Computed values

In3Pt4Rb3 (Cmmm) by r2SCAN -> theoretical band gap 0.00 eV
ordered Rb0.5Na0.5Cu3S2 (P-3m1) by r2SCAN -> mean atomic volume 22.9 Å3/atom
RbEr(SO4)2 (R32) by r2SCAN (remark: 4f moments left out) -> magnetization M 0.00 Bohr magnetons per atom
NaBrO3 (P2_13) by r2SCAN -> magnetization M 0.00 Bohr magnetons per atom